r2SCAN+rVV10 gives tricarbonyl(trimethylenemethane)ruthenium adsorbed on a full inhibitor layer of imidazole (bound by imidazole → C3H3N2* + ½ H2; 6.1 per nm²) on bare Cu(111) (1.48 nm² cell) a shortest distance from the molecule's H to an inhibitor's H of 2.25 Å, a height of the precursor's Ru above the undisturbed layer's top heavy atom of 3.7 Å and a net Bader charge of the adsorbed molecule of -0.02 e.
r2SCAN+rVV10 predicts that (tert-butylimido)tris(dimethylamido)tantalum adsorbed on a full inhibitor layer of butanethiol (bound by BuSH → C4H9S* + ½ H2; 6.1 per nm²), less one molecule per cell, on bare W(110) (1.48 nm² cell) (remark: the reference layer relaxed to a lower form) has a shortest distance from the molecule's H to an inhibitor's H of 2.15 Å, a height of the precursor's Ta above the undisturbed layer's top heavy atom of 3.0 Å and a net Bader charge of the adsorbed molecule of 0.01 e.
r2SCAN+rVV10 gives bis(ethylcyclopentadienyl)ruthenium adsorbed on a full inhibitor layer of (dimethylamino)dimethyl(octyl)silane (bound by SiMe2(nOct)(NMe2) + H* → SiC10H23* + C2H7N; 2.8 per nm²), less one molecule per cell, on a-SiO₂ slab with 4.1 surface OH per nm² (1.45 nm² of surface per supercell) (remark: a better pose may have been missed; one patch of a glass that a learned potential made; the reference layer relaxed to a lower form; the slab has a lower form) a shortest distance from the molecule's H to an inhibitor's H of 2.20 Å, a height of the precursor's Ru above the undisturbed layer's top heavy atom of -1.7 Å and a net Bader charge of the adsorbed molecule of 0.00 e.